{"compound": "AgPtAuO2", "space_group": "P2/m", "method": "r2SCAN meta-GGA", "remark": "the magnetic order is undecided", "spontaneous magnetization [T]": 0.03, "magnitude of the spin polarisation P at the Fermi energy [%]": 22}
{"compound": "Sc₅C₃As", "space_group": "Cmcm, no. 63", "method": "r2SCAN meta-GGA", "remark": "the magnetic order is undecided", "spontaneous magnetization [T]": 0.08, "magnitude of the spin polarisation P at the Fermi energy [%]": 51}
{"compound": "YCo₃Ag₃", "space_group": "Cmcm, no. 63", "method": "r2SCAN meta-GGA", "remark": "the magnetic order is undecided", "spontaneous magnetization [T]": 0.54, "magnitude of the spin polarisation P at the Fermi energy [%]": 39, "energetic preference for ferromagnetism over the lowest-lying alternative ordering [meV per magnetic atom]": 0.0}
{"compound": "Ni₂InGaO₅", "space_group": "P1̄, no. 2", "method": "r²SCAN+U", "spontaneous magnetization [T]": 0.00}
{"compound": "AgBi₂Te₄", "space_group": "R3, no. 146", "method": "r²SCAN+rVV10", "remark": "the magnetic order is undecided", "spontaneous magnetization [T]": 0.00}
{"compound": "Cd5Mn2Fe8Ga6S28", "space_group": "P1", "method": "r2SCAN meta-GGA", "spontaneous magnetization [T]": 0.00, "energetic preference for ferromagnetism over the lowest-lying alternative ordering [meV per magnetic atom]": -444}
{"compound": "Mg₃Co₉Si₁₆O₃₉(CN)F₉", "space_group": "P1, no. 1", "method": "r²SCAN+U+rVV10", "remark": "the magnetic order is undecided", "spontaneous magnetization [T]": 0.34, "energetic preference for ferromagnetism over the lowest-lying alternative ordering [meV per magnetic atom]": 0.0}
{"compound": "ZnCoB₂O₅", "space_group": "C2/c, no. 15", "method": "r²SCAN+U", "spontaneous magnetization [T]": 0.00, "energetic preference for ferromagnetism over the lowest-lying alternative ordering [meV per magnetic atom]": -3.5}
{"compound": "Fe₃O₄", "space_group": "Imma, no. 74", "method": "r²SCAN+U", "spontaneous magnetization [T]": 0.62, "measured": "Fe3O4 (inverse spinel, Fd-3m): saturation magnetisation = 0.603 T (saturation)"}
{"compound": "K₂RuTaO₆", "space_group": "Fm3̄m, no. 225", "method": "r2SCAN meta-GGA", "spontaneous magnetization [T]": 0.00}
{"compound": "BaNiInO₄", "space_group": "R3̄, no. 148", "method": "r²SCAN+U", "spontaneous magnetization [T]": 0.00, "energetic preference for ferromagnetism over the lowest-lying alternative ordering [meV per magnetic atom]": -2}
{"compound": "PrCoO₃", "space_group": "Pnma, no. 62", "method": "r²SCAN+U", "remark": "4f moments left out", "spontaneous magnetization [T]": 0.41, "energetic preference for ferromagnetism over the lowest-lying alternative ordering [meV per magnetic atom]": 36}